1. Sn<sub>3</sub>Si<sub>2</sub>C<sub>4</sub>Ge (space group P1): HSE06 hybrid DFT (remark: doubtful: it includes the strain energy of another functional's geometry) ΔE<sub>mix</sub> vs. I-4 Si<sub>5</sub>C<sub>4</sub>Ge and I-4 Sn<sub>5</sub>C<sub>4</sub>Ge 36.55 meV/atom